DFT results

compound & space group & method & formation energy [eV/atom] \\
\hline
Al4InN2Sb3 & No. 160 & PBEsol & 0.00 \\